First-principles data

r²SCAN run on V_O–F complex near the m-HfO2(001)/a-SiO2 interface, at a depth of 6.2 Å in amorphous SiO2 from interface 1 (remark: one site in one model; the same calculation in HSE06 missed its lab check) finished: E_t − E_V (+1/-1, m-HfO2) = 3.72 eV